crystal & space group & case & functional & remark & result & expt. \\
\hline
CrTiMoO6 & P-421m & double counting: following, kelvin: 600 & PBEsol+DMFT at 600 K & - & magnetic-ion contribution to the states at the poorer edge of that gap 66 % & - \\
(10$\bar{1}$) ordered Hg$_{0.2}$Zn$_{0.8}$Se surface & P2$_1$ & - & r2SCAN+rVV10 & - & surface energy σ 0.44 J/m² & - \\
rock-salt SrSe & Fm-3m & - & diffusion Monte Carlo on cohesion (with LDA's fixed nodes, against r2SCAN) & - & cohesive energy correction ΔE$_{coh}$ from diffusion quantum Monte Carlo -0.01 eV atom⁻¹ & - \\
CuCd3O4 & P-4m2 & - & r2SCAN+U & - & bulk modulus 106 GPa & - \\
Lu3FeCo2C3 & P42/mmc & - & r²SCAN & - & D$_{calc}$ 9.39 g cm⁻³; energy relative to the most stable decomposition products 40 meV/atom; cohesion energy 5.91 eV atom⁻¹; total DOS at the Fermi energy 0.47 per eV per atom & - \\
Ga$_2$Ge$_7$ & P31m & - & r²SCAN & - & net spin moment 0.00 μB per atom & - \\
Sr2RhO5 & P212121 & - & r²SCAN & - & volume 13.4 Å3/atom & - \\
InTiC & Cmcm & - & r²SCAN & - & E$_f$ -0.44 eV atom⁻¹ & - \\
Al$_2$RhFe & P4/nmm & - & r²SCAN & - & volume 13.2 Å3/atom & - \\
YMnC2 & Pnma & double counting: fixed, bands: pbesol, kelvin: 600 & PBEsol+DMFT at 600 K with a fixed double counting, paramagnetic & - & energy gap from paramagnetic DMFT 0.0 eV; effective mass enhancement from dynamical mean-field theory 1.72; Sommerfeld constant per formula unit calculated within DMFT 9.6 mJ/(mol K²); largest long-lived local moment of the paramagnet along a single axis from dynamical mean-field theory 0.71 μB; max. local √⟨m_z²⟩ (DMFT) 2.06 μB & - \\
Ga$_4$PtMn & R$\bar{3}$m & - & r²SCAN & - & largest site-resolved magnetic moment 3.28 μB; magnetisation μ$_{0M}$ 0.00 T; unsigned degree of spin polarisation at E$_F$ 0.00 %; energy gain of the FM state over the most stable alternative spin configuration -27.5 meV per magnetic atom & - \\
TaHf$_2$Ba$_2$TlO$_9$ & P$\bar{3}$m1 & - & HSE & - & calculated energy gap 3.41 eV & - \\
BaHfAg4 & P2/m & no spin & r²SCAN & - & E$_f$ -0.16 eV atom⁻¹ & - \\
VTiAgO$_5$ & Pmn2$_1$ & - & r²SCAN & - & E$_f$ -2.35 eV atom⁻¹ & - \\
CoPt2Te4 & Fd-3m & - & r2SCAN+rVV10 & - & D$_{calc}$ 9.70 g cm⁻³; energy relative to the most stable decomposition products 119 meV/atom; cohesion energy 4.14 eV atom⁻¹; total DOS at the Fermi energy 0.41 per eV per atom & - \\
MnFe6In4AlO18 & Pnnm & - & r2SCAN+U+rVV10 & the magnetic order is undecided & net spin moment 0.00 μB per atom & - \\
TlYNbO2 & I4/mmm & - & r²SCAN & - & calculated energy gap 0.00 eV & - \\
Mn$_3$Si & Pm$\bar{3}$m & - & r²SCAN & - & largest site-resolved magnetic moment 3.36 μB; magnetisation μ$_{0M}$ 0.37 T; unsigned degree of spin polarisation at E$_F$ 4 %; energy gain of the FM state over the most stable alternative spin configuration -118.9 meV per magnetic atom & Mn3Si (Heusler type, Fm-3m): ordered moment 2 μB (for Mn, Mn I site, approximate) \\
Sc$_2$MnO$_4$ & Fd$\bar{3}$m & - & r2SCAN+U & - & largest site-resolved magnetic moment 4.12 μB; magnetisation μ$_{0M}$ 0.00 T; energy gain of the FM state over the most stable alternative spin configuration -6 meV per magnetic atom & - \\
(110) chalcopyrite InLiTe$_2$ surface & - & - & r²SCAN & - & ionization energy 5.85 eV & - \\
PdZnBa$_2$O$_4$ & C2/c & - & r²SCAN & - & D$_{calc}$ 6.46 g cm⁻³; energy relative to the most stable decomposition products 54 meV/atom; cohesion energy 4.61 eV atom⁻¹ & - \\
VSnO$_2$ & P1 & - & r2SCAN+U+rVV10 & - & volume 14.7 Å3/atom & - \\
Cs$_{9}$TaAs$_{8}$I$_{6}$ (100) surface & P4 & - & r2SCAN+rVV10 & - & surface energy σ 0.22 J/m² & - \\
Co$_2$Sr$_3$O$_5$Cl$_2$ & Imm2 & - & r2SCAN+U+rVV10 & - & net spin moment 0.00 μB per atom & - \\